Task: estimate the HSE06 (relaxed in HSE06) result for a substitutional fluorine impurity (F_O) in an amorphous oxide of In and Ga in the atomic ratio 1:2 (at an O site originally bonded to Ga at 1.79 Å, Ga at 1.83 Å) (remark: a learned potential made the glass; not checked against measurements; one site in one model; a lower form exists).
Answer: Fermi level, counted upwards from the conduction band minimum, at which the ion takes two electrons and parts into a neutral O vacancy and a distant ion (charge +1) -0.19 eV

Task: estimate the HISS result for a substitutional fluorine impurity (F_O) in an amorphous oxide of In and Zn in the atomic ratio 1:5 (at an O site with original Zn–O bond lengths of 1.96, 1.99, 2.01 and 2.09 Å) (remark: a learned potential made the glass; not checked against measurements; one site in one model; includes a lasting rearrangement of the glass).
Answer: Fermi level, counted upwards from the conduction band minimum, at which the ion takes two electrons and parts into a neutral O vacancy and a distant ion (charge +1) 0.57 eV

Q: What does r2SCAN give for a substitutional fluorine impurity (F_O) in an amorphous oxide of In and Ga in the atomic ratio 1:5 (at an O site with original Ga–O bond lengths of 1.85, 1.85 and 1.89 Å) (remark: a learned potential made the glass; not checked against measurements; one site in one model; includes a lasting rearrangement of the glass)?
A: The Fermi level, counted upwards from the conduction band minimum, at which the ion takes two electrons and parts into a neutral O vacancy and a distant ion (charge +1) is 0.39 eV.

Task: estimate the HSE06 result for a substitutional fluorine impurity (F_O) in an amorphous oxide of In and Ga in the atomic ratio 2:1 (site: O, original bonds: O–Ga 1.86 Å, O–Ga 1.94 Å, O–In 2.26 Å) (remark: a learned potential made the glass; not checked against measurements; one site in one model).
Answer: Fermi level, counted upwards from the conduction band minimum, at which the ion takes two electrons and parts into a neutral O vacancy and a distant ion (charge +1) 1.15 eV